Calculated properties

## AlSc2Y2N5(100) (C2/m, monoclinic), 14.1 Å film
r²SCAN results
surface energy: 3.0 J/m²

## B6C (R-3m), Ge substituting for B (next to 1 C), 1 in 48
HSE results
substitution energy: 2.9 eV

## ordered W0.5Mo0.5S1.5Se0.5 (P-6m2, hexagonal)
r²SCAN results
computed widest gap near the Fermi level: 0.552 eV
computed gap between filled and empty levels: 0.552 eV

## CuSrO2 (Cmcm, orthorhombic)
BEEF-vdW results
remark: doubtful: it includes the strain energy of another functional's geometry
energy of formation: -1.8 eV per atom